Relaxed structures from a DFT study of the etch step (*O)2SiF2 + HF(g) + NH3(g) → (*O)SiF3 + *OH + NH3(g) (HF breaking the Si-O back bond, with NH3 as the proton's relay; once the site has reacted with 1 HF) on α-quartz SiO2(10-10) with 7.6 vicinal silanols per nm²

They can include metastable forms, forms that only their symmetry keeps from distorting, and reference structures, such as a clean host or a free molecule. Many lattices were held, and may come from another functional. Learned potentials proposed many of the starting structures, and made any amorphous part.

A slab (3 F, 21 H, 69 O and 30 Si atoms), relaxed in r2SCAN+rVV10 with the first 50 atoms held:
123
Lattice="11.1211 0 0 0.9374 11.7659 0 0 0 27.5" pbc="T T F"
O 2.27 1.44 6
O 9.13 3.794 6
O 4.869 6.147 6
O 11.729 8.5 6
O 7.468 10.853 6
H 9.507 0.821 6.15
H 1.326 1.627 6.058
H 5.245 3.174 6.15
H 8.186 3.98 6.058
H 0.985 5.527 6.15
H 3.925 6.333 6.058
H 7.845 7.88 6.15
H 10.785 8.686 6.058
H 3.584 10.234 6.15
H 6.524 11.04 6.058
O 10.154 1.363 6.607
O 5.893 3.716 6.607
O 1.633 6.069 6.607
O 8.493 8.422 6.607
O 4.232 10.776 6.607
Si 2.844 0.477 7.166
Si 9.704 2.83 7.166
Si 5.443 5.183 7.166
Si 1.182 7.536 7.166
Si 8.042 9.889 7.166
O 4.239 1.069 7.729
O 11.099 3.422 7.729
O 6.838 5.776 7.729
O 2.577 8.129 7.729
O 9.437 10.482 7.729
O 1.736 0.404 8.335
O 8.596 2.757 8.335
O 4.335 5.111 8.335
O 11.195 7.464 8.335
O 6.935 9.817 8.335
O 6.589 1.14 8.897
O 2.328 3.493 8.897
O 9.188 5.846 8.897
O 4.928 8.199 8.897
O 11.788 10.553 8.897
Si 5.005 1.33 9.123
Si 0.744 3.684 9.123
Si 7.604 6.037 9.123
Si 3.343 8.39 9.123
Si 10.203 10.743 9.123
Si 8.002 1.723 9.425
Si 3.741 4.076 9.425
Si 10.601 6.429 9.425
Si 6.34 8.782 9.425
Si 2.079 11.135 9.425
O 0.486 5.191 9.647
O 9 0.48 9.651
O 4.75 2.838 9.652
O 7.348 7.544 9.656
O 3.082 9.894 9.653
O 4.424 0.282 10.2
O 11.316 2.639 10.23
O 7.037 4.981 10.198
O 2.752 7.339 10.205
O 9.716 9.699 10.255
O 0.939 0.161 10.814
O 7.801 2.503 10.821
O 3.556 4.873 10.816
O 10.417 7.205 10.824
O 6.101 9.555 10.819
Si 0.691 1.646 11.409
Si 7.501 3.991 11.376
Si 3.169 6.332 11.392
Si 10.124 8.672 11.424
Si 5.791 11.044 11.383
O 2.066 2.239 12.026
O 8.853 4.569 12.047
O 7.197 11.582 11.996
O 4.472 6.978 12.113
O 11.449 9.145 12.246
O 6.296 3.92 12.439
O 1.95 6.173 12.431
O 8.848 8.576 12.416
O 10.66 1.557 12.537
O 4.601 11.027 12.471
H 4.555 10.202 12.984
O 9.574 11.701 13.051
O 6.9 6.918 13.168
Si 7.074 0.195 13.315
O 4.371 2.358 13.294
O 11.14 4.595 13.328
Si 5.335 7.19 13.441
Si 2.77 2.523 13.461
Si 9.565 4.86 13.466
Si 5.823 2.95 13.645
Si 8.313 7.597 13.582
Si 10.004 0.601 13.663
Si 1.458 5.255 13.681
O 6.851 1.712 13.795
Si 0.763 9.506 13.762
O 2.502 4.053 13.923
O 9.357 6.414 13.874
O 5.145 8.756 13.901
O 11.894 11.097 13.982
O 2.304 9.072 14.144
H 5.812 9.119 14.498
H 2.483 0.638 14.618
O 2.188 1.555 14.614
O 8.958 3.917 14.648
O 4.859 6.181 14.634
O 7.464 10.996 14.556
H 7.984 9.436 14.825
H 8.027 4.011 14.916
O 8.201 8.481 14.945
O 11.044 8.646 14.853
O 9.721 1.36 15.043
H 9.478 2.306 15.004
O 5.986 3.759 15.041
O 1.441 6.149 15.029
H 10.095 8.731 15.043
H 5.553 4.638 15.056
H 4.057 6.405 15.126
H 0.826 6.901 15.074
F 4 10.629 15.446
H 7.368 11.467 15.392
Si 2.965 9.438 15.56
F 3.697 8.205 16.207
F 1.902 9.912 16.609

A slab (3 F, 24 H, 1 N, 69 O and 30 Si atoms), relaxed in r2SCAN+rVV10 with the first 50 atoms held:
127
Lattice="11.1211 0 0 0.9374 11.7659 0 0 0 27.5" pbc="T T F"
O 2.27 1.44 6
O 9.13 3.794 6
O 4.869 6.147 6
O 11.729 8.5 6
O 7.468 10.853 6
H 9.507 0.821 6.15
H 1.326 1.627 6.058
H 5.245 3.174 6.15
H 8.186 3.98 6.058
H 0.985 5.527 6.15
H 3.925 6.333 6.058
H 7.845 7.88 6.15
H 10.785 8.686 6.058
H 3.584 10.234 6.15
H 6.524 11.04 6.058
O 10.154 1.363 6.607
O 5.893 3.716 6.607
O 1.633 6.069 6.607
O 8.493 8.422 6.607
O 4.232 10.776 6.607
Si 2.844 0.477 7.166
Si 9.704 2.83 7.166
Si 5.443 5.183 7.166
Si 1.182 7.536 7.166
Si 8.042 9.889 7.166
O 4.239 1.069 7.729
O 11.099 3.422 7.729
O 6.838 5.776 7.729
O 2.577 8.129 7.729
O 9.437 10.482 7.729
O 1.736 0.404 8.335
O 8.596 2.757 8.335
O 4.335 5.111 8.335
O 11.195 7.464 8.335
O 6.935 9.817 8.335
O 6.589 1.14 8.897
O 2.328 3.493 8.897
O 9.188 5.846 8.897
O 4.928 8.199 8.897
O 11.788 10.553 8.897
Si 5.005 1.33 9.123
Si 0.744 3.684 9.123
Si 7.604 6.037 9.123
Si 3.343 8.39 9.123
Si 10.203 10.743 9.123
Si 8.002 1.723 9.425
Si 3.741 4.076 9.425
Si 10.601 6.429 9.425
Si 6.34 8.782 9.425
Si 2.079 11.135 9.425
O 9.009 0.484 9.651
O 4.742 2.833 9.66
O 0.479 5.185 9.655
O 7.349 7.544 9.651
O 3.084 9.897 9.662
O 4.435 0.26 10.178
O 0.212 2.618 10.224
O 7.024 4.978 10.195
O 2.784 7.345 10.223
O 9.675 9.696 10.224
O 0.99 0.137 10.841
O 7.791 2.501 10.818
O 3.545 4.87 10.818
O 10.416 7.217 10.819
O 6.105 9.558 10.817
Si 0.655 1.627 11.419
Si 7.496 3.99 11.377
Si 3.254 6.351 11.41
Si 10.097 8.688 11.407
Si 5.781 11.035 11.385
O 8.865 4.582 11.998
H 3.67 11.06 12.029
O 2.025 2.166 12.092
O 4.602 6.953 12.073
O 7.118 11.576 12.098
O 11.422 9.228 12.171
O 8.839 8.603 12.408
O 4.545 11.022 12.44
O 10.569 1.497 12.475
O 6.327 3.912 12.48
O 2.05 6.242 12.486
O 11.187 4.609 13.192
O 9.53 11.635 13.195
O 4.369 2.328 13.29
O 6.93 7.038 13.306
Si 7.024 0.146 13.425
Si 9.616 4.894 13.389
Si 2.778 2.515 13.482
Si 5.332 7.126 13.514
Si 1.483 5.271 13.648
Si 8.381 7.655 13.636
Si 0.905 9.536 13.639
Si 9.988 0.574 13.681
Si 5.821 2.939 13.676
O 2.489 9.188 13.652
O 6.841 1.693 13.818
O 9.429 6.441 13.803
O 2.495 4.044 13.914
O 11.941 11.112 13.968
O 5.031 8.629 14.093
O 9.036 3.949 14.593
O 4.736 6.109 14.59
O 2.193 1.637 14.716
Si 3.699 9.255 14.702
O 7.456 10.943 14.653
H 2.412 0.7 14.796
H 5.189 5.248 14.786
O 11.359 8.608 14.795
H 8.125 4.087 14.903
H 6.519 10.984 14.88
O 9.831 1.41 15.037
H 9.521 2.334 14.957
O 5.891 3.817 15.019
O 8.517 8.498 15.016
H 10.407 8.669 15.016
H 8.114 9.394 15.007
O 1.335 6.034 15.066
H 0.945 6.931 15.089
F 4.03 10.747 15.158
H 5.347 3.516 15.914
F 3.265 8.55 16.04
H 1.831 3.021 16.261
H 2.02 4.67 16.4
N 2.228 3.766 16.839
F 4.623 3.22 16.922
H 3.346 3.569 16.887
H 1.815 3.736 17.765

A slab (3 F, 24 H, 1 N, 69 O and 30 Si atoms), relaxed in r2SCAN+rVV10 with the first 50 atoms held:
127
Lattice="11.1211 0 0 0.9374 11.7659 0 0 0 27.5" pbc="T T F"
O 2.27 1.44 6
O 9.13 3.794 6
O 4.869 6.147 6
O 11.729 8.5 6
O 7.468 10.853 6
H 9.507 0.821 6.15
H 1.326 1.627 6.058
H 5.245 3.174 6.15
H 8.186 3.98 6.058
H 0.985 5.527 6.15
H 3.925 6.333 6.058
H 7.845 7.88 6.15
H 10.785 8.686 6.058
H 3.584 10.234 6.15
H 6.524 11.04 6.058
O 10.154 1.363 6.607
O 5.893 3.716 6.607
O 1.633 6.069 6.607
O 8.493 8.422 6.607
O 4.232 10.776 6.607
Si 2.844 0.477 7.166
Si 9.704 2.83 7.166
Si 5.443 5.183 7.166
Si 1.182 7.536 7.166
Si 8.042 9.889 7.166
O 4.239 1.069 7.729
O 11.099 3.422 7.729
O 6.838 5.776 7.729
O 2.577 8.129 7.729
O 9.437 10.482 7.729
O 1.736 0.404 8.335
O 8.596 2.757 8.335
O 4.335 5.111 8.335
O 11.195 7.464 8.335
O 6.935 9.817 8.335
O 6.589 1.14 8.897
O 2.328 3.493 8.897
O 9.188 5.846 8.897
O 4.928 8.199 8.897
O 11.788 10.553 8.897
Si 5.005 1.33 9.123
Si 0.744 3.684 9.123
Si 7.604 6.037 9.123
Si 3.343 8.39 9.123
Si 10.203 10.743 9.123
Si 8.002 1.723 9.425
Si 3.741 4.076 9.425
Si 10.601 6.429 9.425
Si 6.34 8.782 9.425
Si 2.079 11.135 9.425
O 7.353 7.547 9.649
O 9.011 0.485 9.651
O 4.74 2.832 9.658
O 0.476 5.184 9.654
O 3.084 9.898 9.662
O 4.471 0.273 10.214
O 7.011 4.979 10.184
O 2.751 7.337 10.196
O 9.671 9.695 10.224
O 0.258 2.623 10.25
O 1.015 0.144 10.846
O 7.777 2.51 10.813
O 3.541 4.871 10.816
O 10.406 7.211 10.818
O 6.076 9.542 10.814
Si 0.726 1.64 11.441
Si 7.47 3.998 11.375
Si 3.24 6.359 11.386
Si 10.068 8.678 11.407
Si 5.74 11.003 11.412
O 8.83 4.593 12.008
O 4.587 7.009 12.004
H 3.608 11.088 11.972
O 2.106 2.142 12.133
O 11.386 9.204 12.191
O 7.065 11.428 12.212
O 8.796 8.573 12.39
O 4.464 10.989 12.413
O 10.66 1.542 12.522
O 6.288 3.959 12.465
O 2.043 6.249 12.468
O 9.573 11.661 12.988
O 11.152 4.659 13.152
O 6.872 7.021 13.325
Si 7.089 0.169 13.378
Si 9.581 4.898 13.4
O 4.393 2.439 13.464
Si 5.268 7.12 13.47
Si 9.986 0.563 13.624
O 6.915 1.734 13.641
Si 2.788 2.547 13.552
Si 1.443 5.302 13.627
Si 8.321 7.647 13.631
Si 5.894 2.987 13.702
O 2.438 9.124 13.695
Si 0.869 9.518 13.655
O 9.366 6.438 13.841
O 2.408 4.058 13.958
O 11.922 11.1 13.958
O 4.998 8.6 14.121
O 4.563 5.977 14.33
O 9.053 3.927 14.602
Si 3.662 9.228 14.727
O 7.631 11.104 14.748
O 2.218 1.669 14.796
O 11.285 8.625 14.822
H 2.425 0.726 14.851
H 9.46 2.29 14.919
H 8.122 4.002 14.903
O 9.676 1.336 14.997
O 1.268 6.092 15.035
H 0.848 6.977 15.047
O 8.441 8.531 14.99
H 10.325 8.685 15.004
H 8.057 9.435 14.958
O 6.261 3.658 15.117
F 3.916 10.726 15.183
H 4.649 5.754 15.291
H 7.802 11.589 15.562
H 5.627 4.135 15.732
F 3.267 8.491 16.067
H 2.173 3.258 16.355
H 1.793 4.883 16.371
F 4.683 4.896 16.61
N 2.335 4.143 16.842
H 3.413 4.441 16.763
H 2.05 4.062 17.812

A slab (3 F, 24 H, 1 N, 69 O and 30 Si atoms), relaxed in r2SCAN+rVV10 with the first 50 atoms held:
127
Lattice="11.1211 0 0 0.9374 11.7659 0 0 0 27.5" pbc="T T F"
O 2.27 1.44 6
O 9.13 3.794 6
O 4.869 6.147 6
O 11.729 8.5 6
O 7.468 10.853 6
H 9.507 0.821 6.15
H 1.326 1.627 6.058
H 5.245 3.174 6.15
H 8.186 3.98 6.058
H 0.985 5.527 6.15
H 3.925 6.333 6.058
H 7.845 7.88 6.15
H 10.785 8.686 6.058
H 3.584 10.234 6.15
H 6.524 11.04 6.058
O 10.154 1.363 6.607
O 5.893 3.716 6.607
O 1.633 6.069 6.607
O 8.493 8.422 6.607
O 4.232 10.776 6.607
Si 2.844 0.477 7.166
Si 9.704 2.83 7.166
Si 5.443 5.183 7.166
Si 1.182 7.536 7.166
Si 8.042 9.889 7.166
O 4.239 1.069 7.729
O 11.099 3.422 7.729
O 6.838 5.776 7.729
O 2.577 8.129 7.729
O 9.437 10.482 7.729
O 1.736 0.404 8.335
O 8.596 2.757 8.335
O 4.335 5.111 8.335
O 11.195 7.464 8.335
O 6.935 9.817 8.335
O 6.589 1.14 8.897
O 2.328 3.493 8.897
O 9.188 5.846 8.897
O 4.928 8.199 8.897
O 11.788 10.553 8.897
Si 5.005 1.33 9.123
Si 0.744 3.684 9.123
Si 7.604 6.037 9.123
Si 3.343 8.39 9.123
Si 10.203 10.743 9.123
Si 8.002 1.723 9.425
Si 3.741 4.076 9.425
Si 10.601 6.429 9.425
Si 6.34 8.782 9.425
Si 2.079 11.135 9.425
O 7.353 7.547 9.649
O 9.01 0.485 9.651
O 4.739 2.831 9.664
O 0.477 5.184 9.653
O 3.082 9.895 9.663
O 4.421 0.256 10.172
O 7.009 4.981 10.187
O 2.762 7.337 10.202
O 9.672 9.697 10.227
O 0.263 2.63 10.262
O 1.007 0.142 10.843
O 7.788 2.511 10.812
O 3.548 4.871 10.818
O 10.415 7.215 10.819
O 6.089 9.547 10.817
Si 7.469 3.995 11.376
Si 3.248 6.358 11.393
Si 10.072 8.68 11.409
Si 5.827 11.041 11.362
Si 0.693 1.624 11.45
O 8.822 4.601 12.013
O 4.592 7.011 12.021
O 7.222 11.57 11.964
O 2.06 2.107 12.189
O 11.386 9.219 12.195
H 3.773 11.11 12.165
O 8.798 8.569 12.389
O 10.586 1.501 12.487
O 6.288 3.927 12.465
O 2.047 6.244 12.47
O 4.675 11.056 12.511
O 11.15 4.649 13.151
O 9.568 11.595 13.202
Si 7.057 0.142 13.334
Si 9.58 4.895 13.403
O 6.882 7.028 13.352
O 4.379 2.432 13.476
Si 5.277 7.099 13.489
Si 2.775 2.543 13.582
Si 1.438 5.3 13.628
Si 8.339 7.649 13.642
Si 10.009 0.568 13.685
O 6.887 1.693 13.674
Si 5.89 2.966 13.712
O 2.455 9.126 13.685
Si 0.882 9.534 13.653
O 9.383 6.438 13.841
O 2.403 4.059 13.968
O 11.984 11.117 13.961
O 4.994 8.568 14.174
O 4.568 5.949 14.331
O 7.39 10.953 14.531
O 9.05 3.929 14.604
H 6.427 10.909 14.594
O 11.301 8.647 14.824
Si 3.643 9.181 14.76
H 2.381 0.737 14.91
O 2.225 1.688 14.852
H 8.116 3.987 14.903
O 9.83 1.393 15.044
H 9.55 2.329 14.961
O 1.258 6.095 15.032
H 0.837 6.98 15.043
O 8.483 8.534 14.999
H 10.341 8.711 15.011
H 8.076 9.428 14.959
O 6.266 3.664 15.109
F 3.945 10.675 15.222
H 4.64 5.707 15.292
H 5.628 4.117 15.735
F 3.204 8.448 16.082
H 2.14 3.243 16.376
H 1.764 4.871 16.384
F 4.659 4.877 16.599
H 3.379 4.423 16.77
N 2.305 4.132 16.857
H 2.023 4.058 17.828

A slab (3 F, 24 H, 1 N, 69 O and 30 Si atoms), relaxed in r2SCAN+rVV10 with the first 50 atoms held:
127
Lattice="11.1211 0 0 0.9374 11.7659 0 0 0 27.5" pbc="T T F"
O 2.27 1.44 6
O 9.13 3.794 6
O 4.869 6.147 6
O 11.729 8.5 6
O 7.468 10.853 6
H 9.507 0.821 6.15
H 1.326 1.627 6.058
H 5.245 3.174 6.15
H 8.186 3.98 6.058
H 0.985 5.527 6.15
H 3.925 6.333 6.058
H 7.845 7.88 6.15
H 10.785 8.686 6.058
H 3.584 10.234 6.15
H 6.524 11.04 6.058
O 10.154 1.363 6.607
O 5.893 3.716 6.607
O 1.633 6.069 6.607
O 8.493 8.422 6.607
O 4.232 10.776 6.607
Si 2.844 0.477 7.166
Si 9.704 2.83 7.166
Si 5.443 5.183 7.166
Si 1.182 7.536 7.166
Si 8.042 9.889 7.166
O 4.239 1.069 7.729
O 11.099 3.422 7.729
O 6.838 5.776 7.729
O 2.577 8.129 7.729
O 9.437 10.482 7.729
O 1.736 0.404 8.335
O 8.596 2.757 8.335
O 4.335 5.111 8.335
O 11.195 7.464 8.335
O 6.935 9.817 8.335
O 6.589 1.14 8.897
O 2.328 3.493 8.897
O 9.188 5.846 8.897
O 4.928 8.199 8.897
O 11.788 10.553 8.897
Si 5.005 1.33 9.123
Si 0.744 3.684 9.123
Si 7.604 6.037 9.123
Si 3.343 8.39 9.123
Si 10.203 10.743 9.123
Si 8.002 1.723 9.425
Si 3.741 4.076 9.425
Si 10.601 6.429 9.425
Si 6.34 8.782 9.425
Si 2.079 11.135 9.425
O 9.007 0.484 9.652
O 4.745 2.834 9.659
O 0.482 5.187 9.651
O 7.35 7.545 9.651
O 3.081 9.896 9.658
O 4.423 0.259 10.175
O 0.209 2.627 10.232
O 7.02 4.982 10.199
O 2.807 7.346 10.23
O 9.689 9.693 10.227
O 0.985 0.149 10.837
O 7.784 2.506 10.817
O 3.529 4.859 10.82
O 10.425 7.214 10.82
O 6.096 9.547 10.819
Si 0.614 1.625 11.434
Si 7.515 3.998 11.376
Si 3.241 6.337 11.413
Si 10.147 8.696 11.403
Si 5.79 11.034 11.374
O 8.893 4.596 11.97
O 7.164 11.566 12.027
O 4.591 6.866 12.128
O 11.497 9.224 12.135
O 1.939 2.154 12.182
H 3.724 11.261 12.152
O 10.485 1.484 12.442
O 8.918 8.629 12.438
O 6.385 3.942 12.525
O 2.003 6.269 12.451
O 4.6 11.01 12.473
O 4.346 2.362 13.155
O 11.195 4.578 13.185
O 6.98 7.049 13.21
O 9.51 11.586 13.232
Si 7.002 0.111 13.4
Si 9.629 4.887 13.373
Si 2.773 2.549 13.512
Si 5.398 7.119 13.504
Si 5.791 2.901 13.619
Si 1.473 5.281 13.617
Si 8.417 7.656 13.623
Si 0.949 9.558 13.612
Si 9.963 0.562 13.677
O 2.53 9.211 13.679
O 6.809 1.662 13.783
O 9.449 6.43 13.809
O 2.561 4.125 13.87
O 11.946 11.123 13.935
O 5.074 8.609 14.067
O 9.04 3.933 14.565
O 7.367 10.909 14.598
O 2.288 1.622 14.732
H 5.3 5.189 14.748
O 4.95 6.125 14.691
Si 3.758 9.25 14.708
O 11.369 8.623 14.754
H 6.418 10.958 14.779
H 8.147 4.089 14.9
O 9.802 1.389 15.035
H 9.539 2.326 14.963
O 5.753 3.709 15.022
O 1.287 6.109 15.002
H 0.866 6.998 14.966
O 8.483 8.478 15.02
H 10.425 8.722 14.987
H 8.059 9.366 14.998
F 4.145 10.67 15.262
H 2.732 1.872 15.566
H 5.025 3.354 15.702
F 3.336 8.416 15.993
H 2.372 5.655 16.347
H 3.978 5.946 16.297
F 3.935 2.999 16.445
H 3.483 4.363 16.721
N 3.262 5.422 16.82
H 3.242 5.715 17.79

A slab (2 F, 20 H, 69 O and 30 Si atoms), relaxed in r2SCAN+rVV10 with the first 50 atoms held:
121
Lattice="11.1211 0 0 0.9374 11.7659 0 0 0 27.5" pbc="T T F"
O 2.27 1.44 6
O 9.13 3.794 6
O 4.869 6.147 6
O 11.729 8.5 6
O 7.468 10.853 6
H 9.507 0.821 6.15
H 1.326 1.627 6.058
H 5.245 3.174 6.15
H 8.186 3.98 6.058
H 0.985 5.527 6.15
H 3.925 6.333 6.058
H 7.845 7.88 6.15
H 10.785 8.686 6.058
H 3.584 10.234 6.15
H 6.524 11.04 6.058
O 10.154 1.363 6.607
O 5.893 3.716 6.607
O 1.633 6.069 6.607
O 8.493 8.422 6.607
O 4.232 10.776 6.607
Si 2.844 0.477 7.166
Si 9.704 2.83 7.166
Si 5.443 5.183 7.166
Si 1.182 7.536 7.166
Si 8.042 9.889 7.166
O 4.239 1.069 7.729
O 11.099 3.422 7.729
O 6.838 5.776 7.729
O 2.577 8.129 7.729
O 9.437 10.482 7.729
O 1.736 0.404 8.335
O 8.596 2.757 8.335
O 4.335 5.111 8.335
O 11.195 7.464 8.335
O 6.935 9.817 8.335
O 6.589 1.14 8.897
O 2.328 3.493 8.897
O 9.188 5.846 8.897
O 4.928 8.199 8.897
O 11.788 10.553 8.897
Si 5.005 1.33 9.123
Si 0.744 3.684 9.123
Si 7.604 6.037 9.123
Si 3.343 8.39 9.123
Si 10.203 10.743 9.123
Si 8.002 1.723 9.425
Si 3.741 4.076 9.425
Si 10.601 6.429 9.425
Si 6.34 8.782 9.425
Si 2.079 11.135 9.425
O 7.35 7.544 9.649
O 9.007 0.484 9.653
O 4.743 2.833 9.662
O 0.48 5.186 9.653
O 3.083 9.897 9.658
O 4.443 0.261 10.186
O 11.315 2.62 10.211
O 7.022 4.985 10.209
O 2.786 7.339 10.216
O 9.686 9.698 10.234
O 0.989 0.148 10.835
O 7.778 2.505 10.819
O 3.541 4.862 10.819
O 10.415 7.212 10.82
O 6.119 9.556 10.819
Si 0.612 1.626 11.409
Si 7.503 3.994 11.384
Si 3.261 6.35 11.404
Si 10.124 8.688 11.411
Si 5.836 11.043 11.38
O 8.87 4.582 12.004
O 4.636 6.936 12.03
O 7.222 11.58 12.022
O 1.935 2.181 12.149
O 11.465 9.217 12.153
H 3.779 11.208 12.207
O 10.469 1.478 12.402
O 8.879 8.607 12.431
O 6.342 3.905 12.516
O 2.076 6.27 12.493
O 4.68 11.045 12.511
O 11.226 4.62 13.146
O 4.31 2.327 13.268
O 6.957 7.007 13.27
Si 6.996 0.104 13.436
Si 9.664 4.896 13.374
O 9.521 11.63 13.372
Si 2.718 2.538 13.523
Si 5.357 7.121 13.47
Si 5.772 2.881 13.623
Si 8.394 7.642 13.636
Si 0.956 9.548 13.617
Si 10.02 0.573 13.674
Si 1.498 5.312 13.67
O 2.531 9.188 13.672
O 6.781 1.652 13.843
O 9.437 6.427 13.821
O 2.518 4.087 13.915
O 12.006 11.136 13.886
O 5.067 8.612 14.058
O 9.116 3.914 14.572
O 4.733 6.128 14.558
O 7.311 10.89 14.591
O 2.294 1.561 14.732
Si 3.745 9.219 14.728
H 6.346 10.852 14.659
H 5.101 5.254 14.776
O 11.359 8.679 14.786
O 10.089 1.453 15.021
H 9.731 2.364 14.968
O 5.814 3.745 15.025
H 8.259 4.119 14.964
O 1.28 6.099 15.045
O 8.479 8.48 15.022
H 10.41 8.755 14.997
H 8.032 9.353 15.011
H 1.385 1.542 15.054
H 0.904 6.997 15.05
F 4.13 10.66 15.239
H 5.477 3.312 15.817
F 3.311 8.433 16.019

A slab (3 F, 24 H, 1 N, 69 O and 30 Si atoms), relaxed in r2SCAN+rVV10 with the first 50 atoms held:
127
Lattice="11.1211 0 0 0.9374 11.7659 0 0 0 27.5" pbc="T T F"
O 2.27 1.44 6
O 9.13 3.794 6
O 4.869 6.147 6
O 11.729 8.5 6
O 7.468 10.853 6
H 9.507 0.821 6.15
H 1.326 1.627 6.058
H 5.245 3.174 6.15
H 8.186 3.98 6.058
H 0.985 5.527 6.15
H 3.925 6.333 6.058
H 7.845 7.88 6.15
H 10.785 8.686 6.058
H 3.584 10.234 6.15
H 6.524 11.04 6.058
O 10.154 1.363 6.607
O 5.893 3.716 6.607
O 1.633 6.069 6.607
O 8.493 8.422 6.607
O 4.232 10.776 6.607
Si 2.844 0.477 7.166
Si 9.704 2.83 7.166
Si 5.443 5.183 7.166
Si 1.182 7.536 7.166
Si 8.042 9.889 7.166
O 4.239 1.069 7.729
O 11.099 3.422 7.729
O 6.838 5.776 7.729
O 2.577 8.129 7.729
O 9.437 10.482 7.729
O 1.736 0.404 8.335
O 8.596 2.757 8.335
O 4.335 5.111 8.335
O 11.195 7.464 8.335
O 6.935 9.817 8.335
O 6.589 1.14 8.897
O 2.328 3.493 8.897
O 9.188 5.846 8.897
O 4.928 8.199 8.897
O 11.788 10.553 8.897
Si 5.005 1.33 9.123
Si 0.744 3.684 9.123
Si 7.604 6.037 9.123
Si 3.343 8.39 9.123
Si 10.203 10.743 9.123
Si 8.002 1.723 9.425
Si 3.741 4.076 9.425
Si 10.601 6.429 9.425
Si 6.34 8.782 9.425
Si 2.079 11.135 9.425
O 9.008 0.483 9.651
O 4.743 2.833 9.657
O 0.481 5.187 9.654
O 7.35 7.545 9.653
O 3.082 9.896 9.66
O 4.434 0.261 10.181
O 0.212 2.62 10.224
O 7.014 4.976 10.184
O 2.791 7.35 10.236
O 9.677 9.692 10.22
O 1.011 0.151 10.842
O 7.79 2.501 10.817
O 3.536 4.864 10.817
O 10.418 7.215 10.82
O 6.095 9.552 10.819
Si 0.664 1.642 11.427
Si 7.456 3.983 11.373
Si 3.206 6.328 11.419
Si 10.121 8.693 11.4
Si 5.765 11.029 11.388
O 8.8 4.586 12.035
H 3.655 11.143 12.012
O 2.014 2.21 12.114
O 11.46 9.234 12.141
O 7.102 11.555 12.108
O 4.528 6.895 12.161
O 6.248 3.893 12.426
O 1.961 6.194 12.444
O 8.892 8.626 12.433
O 4.517 11.004 12.43
O 10.566 1.504 12.469
O 11.114 4.569 13.24
O 6.936 7.085 13.204
O 9.523 11.641 13.158
Si 7.022 0.16 13.416
O 4.33 2.344 13.366
Si 9.543 4.874 13.435
Si 2.736 2.531 13.541
Si 5.36 7.132 13.523
Si 1.408 5.252 13.642
Si 8.379 7.665 13.626
Si 0.894 9.554 13.625
Si 9.972 0.586 13.669
Si 5.799 2.956 13.681
O 2.471 9.174 13.686
O 6.824 1.706 13.789
O 9.395 6.433 13.834
O 2.459 4.074 13.962
O 11.929 11.123 13.956
O 5.032 8.628 14.098
O 8.942 3.945 14.632
O 2.115 1.621 14.716
O 4.946 6.115 14.696
Si 3.7 9.255 14.702
O 7.48 10.975 14.671
H 2.377 0.7 14.814
H 5.396 5.184 14.781
O 11.307 8.629 14.766
H 8.003 4.027 14.888
O 9.773 1.396 15.03
H 9.48 2.328 14.979
O 5.938 3.843 15.004
O 1.267 6.121 15.009
H 0.817 6.993 14.972
O 8.455 8.501 15.015
H 10.36 8.718 14.993
H 8.067 9.405 14.99
H 6.58 11.112 14.991
F 4.014 10.727 15.202
F 3.306 8.484 16.032
H 5.276 3.52 16.085
H 3.969 6.051 16.132
H 2.394 5.648 16.373
N 3.324 5.608 16.819
F 4.658 3.35 16.93
H 3.683 4.629 16.956
H 3.323 6.126 17.691
